## isolated neutral Se–Ba diatomic system, lowest electronic state obtained, classical binary collision, repulsive part of the potential only, energy in the centre-of-mass frame
scalar-relativistic PBE0 results
remark: not checked against measurements
MTCS at 100 eV: 5.46 Å²
MTCS at 300 eV: 3.34 Å²
MTCS at 1000 eV: 1.80 Å²
MTCS at 3000 eV: 0.941 Å²

## an isolated pair of neutral Ba and Tl atoms, lowest electronic state found, classical scattering by the repulsive part of the potential, by centre-of-mass energy
scalar-relativistic PBE0 results
remark: not checked against measurements
MTCS at 100 eV: 6.32 Å²
MTCS at 300 eV: 4.05 Å²
MTCS at 1000 eV: 2.36 Å²
MTCS at 3000 eV: 1.32 Å²

## an isolated pair of neutral Zn and Nb atoms, lowest electronic state found, classical scattering by the repulsive part of the potential, by centre-of-mass energy
scalar-relativistic ωB97M-V results
remark: not checked against measurements
MTCS at 100 eV: 4.11 Å²
MTCS at 300 eV: 2.53 Å²
MTCS at 1000 eV: 1.40 Å²
MTCS at 3000 eV: 0.755 Å²

## isolated neutral Cl–Pd diatomic system, lowest electronic state obtained, classical binary collision, repulsive part of the potential only, energy in the centre-of-mass frame
scalar-relativistic r2SCAN results
remark: not checked against measurements
MTCS at 100 eV: 3.73 Å²
MTCS at 300 eV: 2.35 Å²
MTCS at 1000 eV: 1.27 Å²
MTCS at 3000 eV: 0.617 Å²

## an isolated pair of neutral Cr and Sb atoms, lowest electronic state found, classical scattering by the repulsive part of the potential, by centre-of-mass energy
scalar-relativistic MP2 results
remark: not checked against measurements
MTCS at 100 eV: 4.60 Å²

## isolated neutral Co–Xe diatomic system, lowest electronic state obtained, classical binary collision, repulsive part of the potential only, energy in the centre-of-mass frame
scalar-relativistic LDA results
remark: not checked against measurements
MTCS at 100 eV: 4.32 Å²
MTCS at 300 eV: 2.76 Å²
MTCS at 1000 eV: 1.53 Å²
MTCS at 3000 eV: 0.808 Å²

## isolated neutral In–Ta diatomic system, lowest electronic state obtained, classical binary collision, repulsive part of the potential only, energy in the centre-of-mass frame
scalar-relativistic r2SCAN results
remark: not checked against measurements
MTCS at 100 eV: 5.45 Å²
MTCS at 300 eV: 3.50 Å²
MTCS at 1000 eV: 2.02 Å²
MTCS at 3000 eV: 1.14 Å²

## isolated neutral Nb–I diatomic system, lowest electronic state obtained, classical binary collision, repulsive part of the potential only, energy in the centre-of-mass frame
scalar-relativistic r2SCAN results
remark: not checked against measurements
MTCS at 100 eV: 5.73 Å²
MTCS at 300 eV: 3.56 Å²
MTCS at 1000 eV: 1.92 Å²
MTCS at 3000 eV: 1.03 Å²